Computed values

sodium silver neptunium bromide (NaAgNpBr$_{6}$) in P$\bar{3}$1c; r2SCAN+U; average QTAIM charge of Na: 0.88 e; average QTAIM charge of Ag: 0.60 e; average QTAIM charge of Np: 2.17 e; average QTAIM charge of Br: -0.61 e
intermetallic Sr$_{3}$PtAg in P2$_{1}$/c; r2SCAN meta-GGA; average QTAIM charge of Sr: 1.18 e; average QTAIM charge of Pt: -1.95 e; average QTAIM charge of Ag: -1.59 e